First-principles data

Compound  Symmetry  System  Method  Result
Sc2In3Ti6S16  R3m  -  r2SCAN meta-GGA  density 3.59 g/cc; energy above the convex hull of competing phases 44 meV per atom; energy of cohesion 4.83 eV atom⁻¹
LiNiB6  Cmce  spin polarisation off  r2SCAN meta-GGA  E_f 0.0 eV atom⁻¹
Ag2SiO3 (silver metasilicate)  Cmc21  -  r2SCAN meta-GGA  magnetization M 0.0 Bohr magnetons per atom
TaV2In  Cmcm  -  r2SCAN meta-GGA  magnetization M 0.0 Bohr magnetons per atom
Ce2ReOs3  P63/mmc  -  r2SCAN meta-GGA  E_f -0.2 eV atom⁻¹
SrFe5P3(010) surface  Cmcm  -  r2SCAN meta-GGA  surface energy 1.2 J/m2
InMo(BO3)2  C2/c  -  r2SCAN meta-GGA  density 5.31 g/cc; energy of cohesion 5.97 eV atom⁻¹
BiCu2InTe4  Pm  -  r2SCAN+rVV10  magnetization M 0.0 Bohr magnetons per atom
Au2RuO3  Pm  -  r2SCAN meta-GGA  E_f -0.6 eV atom⁻¹
AgCo2O4  Imma  -  r2SCAN+U  E_f -0.8 eV atom⁻¹
Ti7Mn8Sn5(310) surface  I4/m  -  r2SCAN meta-GGA  surface energy 1.5 J/m2
CaNb6Ga  P4/nmm  -  r2SCAN meta-GGA  density 7.06 g/cc; energy above the convex hull of competing phases 47 meV per atom; energy of cohesion 5.54 eV atom⁻¹; total density of states (TDOS) at EF 1.09 per eV per atom